DFT results

## InBPSb [R3m], +1.5% biaxial strain in the (0001) plane
GGA-PBEsol results
a-axis lattice constant: 3.958 angstrom
unit cell dimension c: 19.46 angstrom
calculated density: 5.254 g/cm³
⟨dNN⟩: 2.199 angstrom
smallest first-neighbour distance of phosphorus: 1.951 angstrom
maximum distance from P to its first-shell neighbors: 1.951 angstrom